Simulation summary

rev-vdW-DF2 gives BHOH adsorbed on Mo(110) a net Bader charge of the adsorbate of -0.50 e, a work function change upon adsorption at one adsorbate per 1.12 nm² of 0.01 eV and a highest harmonic vibrational frequency of the adsorbate of 3659 1/cm.

r2SCAN+rVV10 predicts that XeF₂ on the (001) face of fluorinated monoclinic HfO₂ with 7.6 bridging F/nm² (0.95 intact molecules per nm²) (remark: one of several forms of this termination; the surface is metastable, as it has a lower form; at best metastable, as a reacted form is lower in r2SCAN+rVV10) has a net Bader charge of the adsorbate of 0.04 e and an adsorbate-induced shift of the vacuum level of -0.64 eV.

rev-vdW-DF2 predicts that atomic iridium on the Ir(111) surface precovered with oxygen at 3.9 atoms/nm² (1.03 nm² surface supercell) has a net Bader charge of the adsorbate of 0.81 e, a ΔWF on adsorption of -0.29 eV and a highest harmonic vibrational frequency of the adsorbate of 248 1/cm.

rev-vdW-DF2 gives Ti(HBr)(NH)Br* on N/Ti-terminated TiN(100) a net Bader charge of the adsorbate of -0.38 e, a work function change upon adsorption at one adsorbate per 1.07 nm² of 0.48 eV and a highest harmonic vibrational frequency of the adsorbate of 3427 1/cm.